First-principles data

DFT-HSE06 run on orthorhombic MgV2O5 (Cmcm), uniaxial strain ε = -2.4% along [001] finished: total magnetic moment per atom = 0.25 Bohr magnetons per atom
rSCAN run on high quartz (silicon dioxide) (remark: doubtful: it includes the strain energy of another functional's geometry) finished: relative total energy (Fd-3m phase taken as zero) = -16.93 meV per atom